Calculated properties

At the r²SCAN level, Ni3ZrS4 (Pm-3n, No. 223) shows an average volume per atom of 15.3 Å^3/atom.